DFT results

formula  space group  case  theory  phonon thermal conductivity (κ_ph) [W/m·K]  κ_lat without phonon-isotope scattering [W/m·K]  lattice thermal conductivity at a grain size of 100 nm [W/m·K]  lattice thermal diffusivity (D_lat) [mm²/s]  volumetric heat capacity at constant volume [MJ/(m³ K)]  heat-capacity-weighted mean anharmonic linewidth relative to frequency (%)
Y3Au3Sb4  I-43d  at 600 K  r2SCAN  0.73  0.73  0.58  0.43  1.69  3.8